Simulation summary

We ran SevenNet-0 (machine-learned potential) on CaBePH (P3m1) and found that its lowest zone-center optical phonon frequency (negative if imaginary) is 182.7 cm-1.

We ran r2SCAN+D3(BJ) on C$_{12}$H$_{14}$Ru (P2$_{1}$2$_{1}$2$_{1}$, orthorhombic) (at 1.5 GPa) and found that its lowest zone-center optical phonon frequency (negative if imaginary) is 38.85 cm-1.